Li3ZnAg3 in Amm2 / DFT (r2SCAN) / mean separation ⟨d⟩ between zinc and its 14 closest neighbors: 2.884 Å